Calculated properties

PET-OMat-S (machine-learned potential) gives InGaAlN3 (No. 186) a G_H of 86.21 GPa, an aggregate Young's modulus Y (VRH) of 217.7 GPa, a c11 of 270.0 GPa, a c12 of 95.30 GPa, a c13 of 81.11 GPa and a c33 of 323.0 GPa. HSE06+D3 gives TiSHBr (No. 160) a volume per atom of 15.6 Å³/atom. MS0 predicts that eta-AuSn4 (No. 68) (+1.6% [001] uniaxial strain) has an electronic density of states near the Fermi level (within about 0.2 eV) of 0.429 states/eV per atom. PBEsol predicts that ordered GeS0.2Se0.6Te0.2 (No. 160) has a calculated E_g^dir of 0.336 eV.